{"formula": "tetragonal Cu₂NiZnTe₄", "sg": "No. 121", "case": "selenium-on-tellurium substitution (SeTe), 1 in 16", "xc": "PBEsol", "electronic density of states near the Fermi level (within about 0.4 eV) [states/eV per atom]": 0.677}
{"formula": "tetragonal Hf₄NiSi", "sg": "No. 97", "xc": "r2SCAN+rVV10", "electronic density of states near the Fermi level (within about 0.4 eV) [states/eV per atom]": 0.977}
{"formula": "Hf3Se2Te4", "sg": "P3m1", "xc": "rev-vdW-DF2", "remark": "doubtful", "electronic density of states near the Fermi level (within about 0.4 eV) [states/eV per atom]": 0.235}
{"formula": "tetragonal VFe₄Ga₃", "sg": "No. 139", "case": "cadmium-on-gallium substitution (Cd_Ga) (site 2 of 2), 1 in 15", "xc": "r2SCAN", "remark": "doubtful", "electronic density of states near the Fermi level (within about 0.4 eV) [states/eV per atom]": 0.795, "spin polarisation near the Fermi level [%]": -47.35, "total spin moment per cell [Bohr magnetons]": 33.7, "largest single-site spin moment (m_max) [Bohr magnetons]": 2.167}
{"formula": "triclinic ordered Ge₁.₇₅Si₁.₂₅C", "sg": "No. 1", "case": "boron-on-carbon substitution (BC) (site 1 of 4), 1 in 8", "xc": "GFN1-xTB (tight binding)", "electronic density of states near the Fermi level (within about 0.4 eV) [states/eV per atom]": 0.181}
{"formula": "rhombohedral Ru₃PtGa₄", "sg": "No. 166", "case": "cadmium-on-gallium substitution (CdGa) (14-fold site), 1 in 16", "xc": "PBEsol", "electronic density of states near the Fermi level (within about 0.4 eV) [states/eV per atom]": 0.458}
{"formula": "CoTi2Si2", "sg": "P4/mbm", "case": "neutral Si vacancy, 30-atom cell", "xc": "HSE12s", "electronic density of states near the Fermi level (within about 0.4 eV) [states/eV per atom]": 0.354}
{"formula": "L1₂-ordered Pt₃Ag", "xc": "r2SCAN+rVV10", "electronic density of states near the Fermi level (within about 0.4 eV) [states/eV per atom]": 0.818}
{"formula": "trigonal MoP", "sg": "No. 156", "xc": "rev-vdW-DF2", "electronic density of states near the Fermi level (within about 0.4 eV) [states/eV per atom]": 0.418}
{"formula": "Ba2AgB2O6", "sg": "C2/m", "xc": "r2SCAN", "electronic density of states near the Fermi level (within about 0.4 eV) [states/eV per atom]": 0.116}
{"formula": "monoclinic VIrRhCo", "sg": "No. 10", "xc": "HSE06", "electronic density of states near the Fermi level (within about 0.4 eV) [states/eV per atom]": 0.390}
{"formula": "hexagonal BaMg₆Zn₄", "sg": "No. 187", "case": "neutral zinc vacancy (VZn) (9-fold site), 33-atom cell", "xc": "r2SCAN+SOC", "electronic density of states near the Fermi level (within about 0.4 eV) [states/eV per atom]": 0.407}
{"formula": "TaCr2", "sg": "Fd-3m", "case": "Mo substituting for Ta, 12.5% Mo", "xc": "HSE06", "electronic density of states near the Fermi level (within about 0.4 eV) [states/eV per atom]": 0.680}
{"formula": "TaSi", "sg": "Pnma", "xc": "HSE06", "electronic density of states near the Fermi level (within about 0.4 eV) [states/eV per atom]": 0.399}
{"formula": "tetragonal Co₂Pt₄AuCu", "sg": "No. 99", "xc": "r2SCAN", "electronic density of states near the Fermi level (within about 0.4 eV) [states/eV per atom]": 0.764, "spin polarisation near the Fermi level [%]": -44.11, "largest single-site spin moment (m_max) [Bohr magnetons]": 2.164}
{"formula": "Zr4GaN3", "sg": "P63/mmc", "xc": "r2SCAN+rVV10", "electronic density of states near the Fermi level (within about 0.4 eV) [states/eV per atom]": 0.259}